Computed values

Within DFT (PBEsol), rhombohedral Co4NiCu3 (R-3m) is found to have a total magnetic moment per atom of 0.9 Bohr magnetons per atom.